DFT results

Crystal	Symmetry	System	Method	Remark	Result
amorphous SiO2 with 4.1 OH per nm²	-	etch step (*O)3Si(OH) + HF(g) + H2O(g) → (*O)2SiF(OH) + *OH + H2O(g) (HF breaking the Si-O back bond, with H2O as the proton's relay), at a site where one Si atom starts bonded to O at 1.59, O at 1.61, O at 1.64, O at 1.65 Å, 1.45 nm² cell	RPBE//r2SCAN+rVV10	not checked against measurements; a better way to the gas may need less; one patch of a glass that a learned potential made; one site of one small amorphous model; the surface is metastable, as it has a lower form	E_des of the gaseous product 0.33 eV
the gas-phase dissociative electron attachment e⁻ + Zr(SH)4 → Zr(SH)3⁻ (rearranged) + SH	-	-	B2GP-PLYP-D3(BJ)//ωB97X-D3(BJ)	not checked against measurements	thermochemical threshold Eth(0 K) 0.50 eV
bare W(110)	-	tetrakis(dimethylamido)hafnium adsorbed on a full inhibitor layer of pyrrole (bound by pyrrole → C4H4N* + ½ H2; 4.7 per nm²), less one molecule per cell,, 1.48 nm² cell	r2SCAN+rVV10	not checked against measurements	energy change on adsorption of the intact molecule (negative if bound) -1.18 eV
elementary step W(CO)3* + * → W(CO)2* + CO* on tetragonal WSi2(112) with Si termination	-	-	harmonic transition-state theory on optB88-vdW//rev-vdW-DF2	the same calculation in rev-vdW-DF2 missed its lab check on barriers	log₁₀ of the forward rate constant kf (s⁻¹) at 200 °C 4.5; log₁₀ of the forward rate constant kf (s⁻¹) at 300 °C 5.9; log₁₀ of the forward rate constant kf (s⁻¹) at 400 °C 6.9; 300 °C reverse rate constant per site at unit coverages, log10(k/s⁻¹) 9.6
isolated neutral Ni–Pb diatomic system	-	lowest electronic state found, relative to the separate atoms	scalar-relativistic r2SCAN	not checked against measurements	pair interaction energy at an interatomic distance of 0.35 Å 8089.5 eV; pair interaction energy at an interatomic distance of 0.4 Å 5538.1 eV; pair interaction energy at an interatomic distance of 0.45 Å 3918.7 eV; pair interaction energy at an interatomic distance of 0.5 Å 2824.2 eV; pair interaction energy at an interatomic distance of 0.6 Å 1494.8 eV; pair interaction energy at an interatomic distance of 0.7 Å 832.1 eV
reaction Ru(Me-amd)2(CO)2(g) + SiCl4(g) → RuSi(s) + 2 CH3NCCH2(g) + 1/4 C2H4(g) + 3/2 HCN(g) + 2 CO(g) + 4 HCl(g) + 1/2 NH3(g)	-	Me-amd: N,N'-dimethylacetamidinate	CCSD(T) with measured sublimation enthalpies and rev-vdW-DF2's formation energy of the solid	-	ΔrH(298 K) 7.95 eV
amorphous 5:1:6 indium-gallium-zinc oxide	-	In atom (bonded to 5 O; 3.52 Å from the defect) at an O vacancy holding one H (charge -1; as H on metal; the missing O was bonded to 1 In, 1 Ga and 1 Zn; nearest metals Ga at 1.6 Å, In at 2.2 Å, Zn at 2.9 Å, In at 3.3 Å and In at 3.5 Å)	r²SCAN	such values missed their lab check, which had only other elements; a learned potential made the glass; it may ionize in a larger cell; metals trap two of the electrons, and in HSE06 such forms are almost never as stable as charge +1	¹¹⁵In quadrupole coupling C_Q (eQV_zz/h) -217 MHz; EFG asymmetry parameter η 0.86
IrAl	Pm-3m	free-standing [110] nanowire (d = 0.98 nm), 24 atoms per repeat, as Al12Ir12	PBEsol + non-self-consistent spin-orbit coupling on rescaled r2SCAN geometries	-	electronic density of states at the Fermi energy, N(EF) 0.551 states/(eV atom)
GaAs(110), with one OH on each top Ga and one H on each top As	-	etch step *Ga + *OH + HBr(g) → *Ga-Br + H2O(g) (HBr turning OH into H2O), 1.35 nm² cell	r2SCAN+rVV10	not checked against measurements; the surface is metastable, as it has a lower form	reaction energy at infinite separation of both reactants and products -0.96 eV; reaction energy before product desorption, relative to the separated reactants -1.48 eV; E_des of the gaseous product 0.52 eV
freestanding (-111)-oriented monoclinic Hf0.5Zr0.5O2 (P21/c) thin film with a thickness of 6 cation layers	-	Hf and Zr in alternate planes, bare, doped with 1 Ti for Hf per 44 Å² cell, dopants in the second cation layer	one-shot HSE06 on r2SCAN+rVV10 orbitals and geometries	not checked against measurements; the k-mesh can miss a band edge	dopant-side surface ionization potential 7.60 eV; ionization energy (IE) on the side opposite the dopants 7.55 eV; electron affinity χ on the dopant side 2.79 eV; depth of the conduction band minimum below the vacuum level of the far face 2.74 eV; computed energy gap (counting any surface states) 4.80 eV
gaseous SiH3(NEtMe)⁺	-	doublet, cation of: (ethylmethylamino)silane	ωB97X-D3(BJ)	-	distance between the central Si atom and a coordinating H atom 1.472 angstrom; distance between Si and N 1.833 angstrom; smallest angle between two Si–H bonds at the same Si atom 113 deg; maximum H–Si–H valence angle 115 deg; smallest H–Si–N bond angle 103 deg; ∠(H–Si–N)_max 105 deg
beta-silicon nitride	P63/m	Ti interstitial (Ti(i)), charge +1, spin 3/2, about S6 symmetry, nucleus: N with 3 Si at 1.73 to 1.74 Å, 3.28 Å from the atom with the most spin, mean of 6 alike	HSE06	-	site-projected net spin of p character (PAW sphere) 0.007 electrons